Calculated properties

According to r2SCAN+rVV10 with HSE06 band edges, the Au(100)/SiSe2(110) interface (remark: this method failed a lab check: a barrier's change between two metals on one substrate) has an electron Schottky barrier of 0.51 eV and a hole Schottky barrier of 2.14 eV. At the r2SCAN with hybrid band edges level, the interface between amorphous AlO0.6N0.6 and 4H-SiC (remark: a learned potential made the glass; this method failed a lab check: barrier for electrons) shows a barrier height for electrons going from 4H-SiC to AlO0.6N0.6 of 0.34 eV. At the r2SCAN with hybrid band edges level, the interface between amorphous Ge0.7Y0.3O1.85 and GaN (remark: a learned potential made the glass; this method failed a lab check: barrier for electrons) shows a barrier height for electrons going from GaN to Ge0.7Y0.3O1.85 of 1.374 eV. According to r2SCAN+rVV10 with HSE06 band edges, the HfRu(110)/BiFeO3(11-20) interface (remark: this method failed a lab check: a barrier's change between two metals on one substrate) has an electron Schottky barrier of 1.18 eV and a hole Schottky barrier of 2.20 eV.